Simulation summary

Q: What does DD-r²SCAN give for substitutional Os on the Si site in beta-trisilicon tetranitride (total magnetic moment 0 μB for q = -2 and 1 μB for q = -3) (remark: one charge is never the lowest (negative U); the spin is unsure; such barriers missed their lab check, and real ones can be far lower)?
A: The Marcus activation energy for electron capture by the defect in charge state -2 is 0.32 eV.

Q: What does harmonic transition-state theory on r²SCAN+rVV10//rev-vdW-DF2 give for the elementary step Al(C$_{2}$H$_{5}$)Br* → AlBr* + C$_{2}$H$_{5}$* on Al-terminated γ-phase TiAl(110) (remark: the same calculation in rev-vdW-DF2 missed its lab check on barriers; the slab's lower magnetic state isn't used)?
A: The log10(k$_{1}$/s⁻¹), forward step, T = 200 °C is 8.1, the log10(k$_{1}$/s⁻¹), forward step, T = 300 °C is 8.8, the log10(k$_{1}$/s⁻¹), forward step, T = 400 °C is 9.2 and the log₁₀(k_−1/s⁻¹), reverse step, per site with θ = 1 for each reacting adsorbate, T = 300 °C is 11.9.

Task: estimate the hybrid DFT (HSE06) result for freestanding 2H-MoS$_{2}$ (monolayer, 4% biaxial tensile strain) with one adsorbed Mo atom (remark: the same atoms are lower as another defect; the spin is unsure; such sites, shapes and spins missed their lab check).
Answer: net magnetic moment from spin at q = 0 4 μB

Task: estimate the optB88-vdW//rev-vdW-DF2 result for the reaction CH3C* → CH2C* + H* on Co/Si-terminated CoSi(100) (remark: not checked against measurements).
Answer: ΔE$_{r}$ (each adsorbed species calculated separately) 0.41 eV

Q: What does harmonic transition-state theory on optB88-vdW//rev-vdW-DF2 give for the reaction cyclo[CH(SiH2)CHCHCHCH]* → cyclo[CH(SiH)CHCHCHCH]* + H* on Si-terminated TiSi(210) (axes b < c < a) (remark: the same calculation in rev-vdW-DF2 missed its lab check on barriers)?
A: The log10(k$_{1}$/s⁻¹), forward step, T = 200 °C is 10.4, the log10(k$_{1}$/s⁻¹), forward step, T = 300 °C is 11.0, the log10(k$_{1}$/s⁻¹), forward step, T = 400 °C is 11.4 and the log₁₀(k_−1/s⁻¹), reverse step, per site with θ = 1 for each reacting adsorbate, T = 300 °C is 11.2.

Task: estimate the DFT (r2SCAN) result for S hopping between interstitial positions in elemental silicon (path: the lowest for long-range travel, charge 0) (remark: this method missed its lab check).
Answer: minimum eigenvalue of ΔP$_{ij}$ = P$_{ij}$(saddle) − ⟨P$_{ij}$(ground state)⟩, averaged over orientations, P being the elastic dipole tensor (positive for expansion) -9.3 eV, middle eigenvalue of ΔP = P$_{saddle}$ − ⟨P$_{ground}$ state⟩, with ⟨ ⟩ the average over orientations (positive for lattice expansion) -3.5 eV and highest principal value of the activation elastic dipole tensor (saddle point minus orientation-averaged ground state, positive for expansion) 11.6 eV

Task: estimate the r²SCAN+rVV10 result for single Nb adatom on a free-standing pristine InSe monolayer (remark: not checked against measurements; the highest hop lies on one face, not in the crossing; a lower state that displaces an atom of the sheet isn't counted).
Answer: E$_{b}$ for penetration through the sheet, from the most stable site 1.09 eV

Task: estimate the DFT (r2SCAN) result for an O atom (bonded to 1 In and 3 Zn; 3.74 Å from the defect) at interstitial H (charge -1; as a hydroxyl; nearest metals In at 2.5 Å, Zn at 2.7 Å, In at 2.8 Å, In at 2.8 Å and In at 3.1 Å) in amorphous InGaZnO_x (In/Ga/Zn molar ratio 2/1/3) (remark: such values missed their lab check; a learned potential made the glass; it may ionize in a larger cell; metals trap two of the electrons, and in HSE06 such forms are almost never as stable as charge +1; includes a lasting rearrangement of the glass; the sign means little, as η is near 1).
Answer: nuclear quadrupole coupling constant C_Q of ¹⁷O 2.06 MHz and EFG asymmetry parameter η 0.95

Q: What does one-shot HSE06 on r²SCAN+rVV10 orbitals and geometries give for a vacuum-separated HfO$_{2}$ ($\bar{1}$11) slab containing 3 cation layers and constructed from the monoclinic structure (space group P21/c) (after adsorption of 4 H$_{2}$O per 44 Å² on each of the two surfaces) (remark: the same calculation in r2SCAN+rVV10 missed its lab check)?
A: The specific surface energy (mean of both faces, relative to the crystal and free H2O at 0 K) is -0.3 J m-2 and the average adsorption energy E$_{ads}$ per H$_{2}$O molecule, referenced to the clean slab (negative if favourable) is -0.975 eV.

Q: What does rev-vdW-DF2 give for dissociation of adsorbed cyclo[C(CH$_{2}$CH$_{3}$)CH$_{2}$CH$_{2}$CH$_{2}$CH$_{2}$CH] into cyclo[C(CH$_{2}$CH$_{3}$)CH$_{2}$CH$_{2}$CH$_{2}$CHCH]* and H* on Ru(10$\bar{1}$1) (remark: not checked against measurements)?
A: The ΔE$_{r}$ (each adsorbed species calculated separately) is -0.71 eV.

Task: estimate the transition-state theory on rev-vdW-DF2//r²SCAN+rVV10 result for W(CO)6 adsorbed on a full inhibitor layer of (dimethylamino)trimethylsilane (bound by SiMe3(NMe2) + H* → SiC3H9* + C2H7N; 2.7 per nm²) on a-Al$_{2}$O$_{3}$ (7.2 OH/nm²) (1.11 nm² supercell, gas pressure 10 Pa) (remark: not checked against measurements; one patch of a glass that a learned potential made; the slab has a lower form; with estimated vibrations).
Answer: log10 of the fractional coverage of physisorbed or chemisorbed intact molecules in equilibrium with the gas at 250 °C, not counting reactions -8.3

Q: What does PBEsol + defect scattering theory give for B substituting for Ru in an off-center position in ruthenium monoaluminide (Pm$\bar{3}$m, cubic) (remark: not checked against measurements)?
A: The Δρ$_{0}$/c in the dilute limit is 9.46 μΩ cm per at.%.

Task: estimate the DFT (r2SCAN) result for an In atom (neighbours O at 2.10, 2.13, 2.14, 2.24 and 2.58 Å; nearest metal Ga at 3.12 Å; 3.55 Å from the defect) with the most spin in its sphere at an O vacancy holding one H (charge 0; as H on metal; the missing O was bonded to 3 Ga; nearest metals Ga at 1.7 Å, Ga at 1.8 Å, Ga at 2.2 Å, Ga at 3.4 Å and Ga at 3.5 Å) in a-In-Ga-O (cation ratio In:Ga = 1:5) (remark: not checked against measurements; a learned potential made the glass; it may ionize in a larger cell; this method's Ga and In couplings were 30 to 70% too small in two measured radicals; the isotropic part lacks core polarization; this form is never the stable one in HSE06).
Answer: A$_{iso}$(¹¹⁵In) 3381 MHz, ¹¹⁵In hyperfine coupling tensor principal component (smallest in magnitude) 3328 MHz, middle eigenvalue of the In-115 hyperfine matrix (ordered by magnitude) 3330 MHz and A$_{max}$(¹¹⁵In) (hyperfine principal value of largest magnitude) 3486 MHz

Q: What does r²SCAN ΔSCF on r²SCAN+rVV10 geometries give for a Si atom (in a molecule with no bond to the surface; bonded to 3 H and N) of intact adsorbed SiH3(NiPr2) on a-SiO$_{2}$ (4.1 OH/nm²) (coverage 0.69 × 10¹⁴ cm⁻²) (remark: its lab check passed, but had no case like this; one small patch, and a learned potential made the glass; the surface is metastable, as it has a lower form; at best metastable, as a reacted form is lower)?
A: The Si 2p3/2 core-electron binding energy (CEBE) from the adsorbate-free substrate's vacuum level on a scale anchored to one measured line is 106.81 eV, the E$_{B}$(Si 2p3/2) − E$_{B}$(substrate Si 2p3/2) is -2.05 eV, the initial-state Si 2p3/2 chemical shift referenced to the substrate signal is -1.88 eV and the Si 2p3/2 core-level shift from the substrate line (final-state part only) is -0.17 eV.

Q: What does DFT (r2SCAN) give for MoSi2-type Ti$_{2}$Zn (relaxed using the r2SCAN functional)?
A: The mean Fermi velocity v$_{F}$ is 3.37 ×10⁵ m/s.

Task: estimate the rev-vdW-DF2 on r²SCAN+rVV10 geometries result for one CO molecule in organosilicate glass (SiCOH) with CH2 as a quarter of its bridges (modelled as Si32C16O48H32) (at one cell's bottleneck, in a ring of 7 Si and 7 O atoms, centred 2.46 Å from the nearest atom of the undisturbed glass, closest contact C to O 2.69 Å) (remark: not checked against measurements; the glass is a bond-switching model).
Answer: activation energy of permeability (peak of the lowest-barrier path across the glass, gas-phase reference) 0.48 eV and energy barrier for diffusion along the easiest path through the glass (highest point minus lowest-energy site) 0.75 eV